With DFT (LDA), we obtain for the orthorhombic RhW (100) surface (space group Pmma) (6.6 Å film) an electronic DOS in a window of about ±0.2 eV centered on the Fermi energy of 0.983 states/eV per atom.

Calculations on tetragonal Ta$_3$Ti (space group P4/mmm) with DFT-PBEsol yield an electronic DOS in a window of about ±0.4 eV centered on the Fermi energy of 1.484 states/eV per atom.

With DFT-r2SCAN, we obtain for a neutral Ga-on-Mn antisite in MnCo3Ga2 (space group P-3m1) (36-atom cell) (remark: doubtful) an average outward movement of the atoms coordinating the defect site of -0.036 Å and a maximum host-atom displacement of 0.078 Å.

Calculations on AlTi$_2$N MAX phase with DFT-PBEsol yield an electronic DOS in a window of about ±0.2 eV centered on the Fermi energy of 0.461 states/eV per atom.

Calculations on the (100) surface of CaTiF6 (space group C2/m) (8.2 Å film) with DFT-r2SCAN yield a γ$_{surf}$ of 0.30 J m-2.

Calculations on the rhombohedral Al$_4$InP$_3$Sb$_2$ (11$\bar{2}$0) surface (space group R3m) (4.1 Å film) with SOGGA yield a valence band maximum below the vacuum level of 5.47 eV.

Calculations on L12 SnPt$_3$ (space group Pm$\bar{3}$m) with DFT (LDA) yield an electronic DOS in a window of about ±0.2 eV centered on the Fermi energy of 0.312 states/eV per atom and a mean Fermi velocity ⟨v$_F$⟩ of 3.058 10⁵ m/s.

With SevenNet-l3i5 (machine-learned potential), we obtain for the (110) surface of ZrTi4Co (space group P4/mmm) (4.2 Å film) a γ$_{surf}$ of 1.25 J m-2.

Calculations on the tetragonal diiron boride (100) surface (space group I4/mcm) (10.0 Å film) with DFT-PBEsol yield a work function of 3.75 eV. As measured, Fe2B (I4/mcm) has a work function of 3.3 eV.

With DFT-PBEsol, we obtain for Bi incorporated on the Te sublattice in trigonal CdPb$_2$SeTe$_2$ (space group P$\bar{3}$m1) (1 in 8) a substitution energy E$_{sub}$ of 1.43 eV.

Calculations on hexagonal hafnium diboride with DFT-r2SCAN yield an electronic DOS in a window of about ±0.4 eV centered on the Fermi energy of 0.090 states/eV per atom.

Calculations on D022 tantalum trialuminide with r²SCAN+SOC yield an electronic DOS in a window of about ±0.4 eV centered on the Fermi energy of 0.164 states/eV per atom.